With GGA-PBEsol, we obtain for neutral antisite vanadium on the Nb sublattice (site 3 of 3) in Nb3VSe8 (space group P3m1) (pure-element reservoirs, 36-atom supercell) (remark: doubtful: it includes the strain energy of another functional's geometry) a defect formation enthalpy ΔHf of 0.72 eV.
Calculations on neutral V_Si in Ge7Si (space group P3m1) (in the germanium-rich limit, using a cell of 32 atoms) with GGA-PBE yield a defect formation enthalpy ΔHf of 2.18 eV.
Calculations on neutral Ti_Si in Ti2SiGe (space group Pmmm) (pure-element reservoirs, 32-atom supercell) with GGA-PBE yield a defect formation enthalpy ΔHf of 0.70 eV.
With MACE-MPA-0 (machine-learned potential), we obtain for neutral V_Ti (site 3 of 3) in TaTi3Si4 (space group Pmmm) (pure-element reservoirs, 32-atom supercell) a defect formation enthalpy ΔHf of 1.72 eV.
Calculations on neutral Zn_i in Zn2SSe (space group P-4m2) (pure-element reservoirs, 32-atom supercell) with GGA-PBEsol (remark: doubtful: it includes the strain energy of another functional's geometry) yield a defect formation enthalpy ΔHf of 2.77 eV.
Calculations on neutral V_Ti (site 2 of 3) in ZrTi3O8 (space group Cm) (pure-element reservoirs, 36-atom supercell) with vdW-DF-C09 (remark: doubtful: it includes the strain energy of another functional's geometry) yield a defect formation enthalpy ΔHf of 15.73 eV.
Calculations on neutral V_Ru in Ru2Pt (space group Immm) (in the platinum-rich limit, using a cell of 27 atoms) with r²SCAN yield a defect formation enthalpy ΔHf of 2.51 eV.
With MACE-MPA-0 (machine-learned potential), we obtain for a neutral Ba vacancy (14-fold site) in Ba5Al5Pb (space group P-6m2) (33-atom cell, from the pure elements) a defect formation enthalpy ΔHf of 1.46 eV.
With LDA, we obtain for a neutral N vacancy (next to 3 Ge and 1 Sn) in Ge4SnSiN8 (space group R3m) (28-atom cell, from the pure elements) (remark: doubtful: it includes the strain energy of another functional's geometry) a defect formation enthalpy ΔHf of 2.21 eV.
Calculations on neutral Ru_Si in Ti2RuNiSi2 (space group R-3m) (pure-element reservoirs, 24-atom supercell) with MACE-MPA-0 (machine-learned potential) yield a defect formation enthalpy ΔHf of 0.46 eV.
With SevenNet-l3i5 (machine-learned potential), we obtain for neutral V_Al (6-fold site) in Sc2InAl2N5 (space group Cm) (pure-element reservoirs, 30-atom supercell) a defect formation enthalpy ΔHf of 5.32 eV.
With r²SCAN, we obtain for a neutral Zn vacancy in MgZnO2 (space group R-3m) (52-atom cell, from the pure elements) (remark: doubtful) a defect formation enthalpy ΔHf of 5.58 eV.
With PET-OMat-S (machine-learned potential), we obtain for neutral Hf_i in Hf2TiNiSi8 (space group Pm) (pure-element reservoirs, 24-atom supercell) a defect formation enthalpy ΔHf of 2.08 eV.
With MACE-MPA-0+D3(BJ) (machine-learned potential), we obtain for neutral V_Ti (site 1 of 2) in BaSrTi2O6 (space group P4mm) (pure-element reservoirs, 30-atom supercell) a defect formation enthalpy ΔHf of 14.15 eV.
With r²SCAN, we obtain for neutral V_O (next to 1 Hf, 1 Ta and 2 Zr) in HfZrTa2O8 (space group Pm) (pure-element reservoirs, 24-atom supercell) a defect formation enthalpy ΔHf of 5.80 eV.
Calculations on a neutral Te interstitial in SnBiSbTe4 (space group R3m) (28-atom cell, from the pure elements) with rev-vdW-DF2 yield a defect formation enthalpy ΔHf of 2.02 eV.
Calculations on neutral In_Sc in Sc3InN4 (space group Pm-3m) (pure-element reservoirs, 32-atom supercell) with GGA-PBE yield a defect formation enthalpy ΔHf of 4.51 eV.
With LDA, we obtain for neutral Ge_Be (5-fold site) in CaBe2Ge2 (space group P4/nmm) (pure-element reservoirs, 30-atom supercell) (remark: doubtful: it includes the strain energy of another functional's geometry) a defect formation enthalpy ΔHf of 0.88 eV.
Calculations on a neutral Mo-on-Se antisite (next to 3 Ta) in TaMoSe4 (space group P-6m2) (24-atom cell, from the pure elements) with PET-OMAD-S (machine-learned potential) (remark: doubtful: it includes the strain energy of another functional's geometry) yield a defect formation enthalpy ΔHf of 4.37 eV.
Calculations on a neutral Cu interstitial in SnGe4Si (space group P3m1) (54-atom cell, from the pure elements) with r²SCAN (remark: doubtful) yield a defect formation enthalpy ΔHf of 1.61 eV.
With SevenNet-0 (machine-learned potential), we obtain for neutral V_Se in ZnHgSeTe (space group Pmm2) (in-plane biaxial strain of +0.5%, (100)-oriented ({100} in the tetragonal setting), supercell size 32 atoms, elemental reference states) a defect formation enthalpy ΔHf of 1.63 eV.
With r²SCAN, we obtain for neutral P_As (site 1 of 2) in Ga2PAs (space group R3m) (pure-element reservoirs, 32-atom supercell) (remark: doubtful: it includes the strain energy of another functional's geometry) a defect formation enthalpy ΔHf of -0.15 eV.
Calculations on a neutral Mg vacancy (site 2 of 2) in Mg2GeSiN4 (space group P21) (32-atom cell, from the pure elements) with GGA-PBEsol yield a defect formation enthalpy ΔHf of 6.54 eV.
With PET-OMat-S+D3(BJ) (machine-learned potential), we obtain for neutral In_P (next to 3 Al and 1 In) in In3AlP2Sb2 (space group R3m) (pure-element reservoirs, 32-atom supercell) a defect formation enthalpy ΔHf of 1.75 eV.
With LDA, we obtain for neutral V_S (next to 3 W) in WMoS4 (space group P-6m2) (24-atom supercell at +2.25% equibiaxial strain parallel to (0001), pure elements as reservoirs) (remark: doubtful: it includes the strain energy of another functional's geometry) a defect formation enthalpy ΔHf of 3.90 eV.
Calculations on neutral V_Si in Sc4Ir7Si6 (space group Im-3m) (pure-element reservoirs, 34-atom supercell) with r²SCAN yield a defect formation enthalpy ΔHf of 3.68 eV.
Calculations on neutral C_Ge (next to 1 C) in Ge5C (space group P-62m) (in the carbon-rich limit, using a cell of 36 atoms) with rev-vdW-DF2 (remark: doubtful: it includes the strain energy of another functional's geometry) yield a defect formation enthalpy ΔHf of 2.80 eV.
Calculations on a neutral Mg vacancy in Mg (space group Fm-3m) (36-atom cell, from the pure elements) with EAM (force field) yield a defect formation enthalpy ΔHf of 0.85 eV. When Mg (P63/mmc) is measured, the vacancy formation energy is 0.8 eV (single crystal).
With LDA, we obtain for a neutral Se vacancy (next to 3 Ge and 3 Sb) in GeBiSbSe4 (space group R3m) (28-atom cell, from the pure elements) a defect formation enthalpy ΔHf of 1.85 eV.
With r²SCAN, we obtain for neutral V_Al in TiNbRu4Al2 (space group R-3m) (pure-element reservoirs, 32-atom supercell) a defect formation enthalpy ΔHf of 5.47 eV.
With GGA-PBEsol, we obtain for neutral C_Si (next to 1 C) in CSi3 (space group P3m1) (in the carbon-rich limit, using a cell of 36 atoms) a defect formation enthalpy ΔHf of 0.22 eV.
With GGA-PBE, we obtain for neutral P_In (site 4 of 4) in In4AlP4As (space group Cm) (pure-element reservoirs, 30-atom supercell) (remark: doubtful: it includes the strain energy of another functional's geometry) a defect formation enthalpy ΔHf of 1.74 eV.